Calculated properties

AlAs (space group F-43m), S substituting for As at the Al core of a 30° Shockley partial, Burgers vector 1/6⟨112⟩, line along ⟨110⟩, glide plane (111), core structure: glide set, with its core atoms paired along the line, one defect per 16.1 Å of line
functional: r2SCAN
distance from S to its nearest atom (at the core, charge +1): 2.40 Å
Löwdin charge of S (at the core, charge +1): -0.23 e
distance of its best site from the core's centre (charge +1): 3.0 Å
excess Voronoi volume of its best site in the clean core (charge +1): -1.0 %